Computed values

When the (11-20) Ta4AuSiC2 surface (P-6m2, hexagonal) (6.3 Å thick film) is calculated with HSE06, the work function φ is 3.91 eV. We ran HISS on Pd5Ag2Te (I4mm, tetragonal) and found that its mean density of states in a window of roughly ±0.4 eV centred on EF is 0.252 states/eV per atom. We ran r2SCAN on LaTi2B2 (Fmmm, orthorhombic) and found that its mean density of states in a window of roughly ±0.4 eV centred on EF is 0.684 states/eV per atom. When Li4Bi4SeS3 (Cm, monoclinic) is calculated with r2SCAN, the crystallographic density Dx is 5.636 g/cm3, the mean nearest-neighbour (NN) spacing is 2.522 Å, the length of lattice vector a is 9.310 Å, the unit-cell parameter b is 9.112 Å, the unit cell dimension c is 8.558 Å and the conventional unit-cell parameter β is 122.5 °.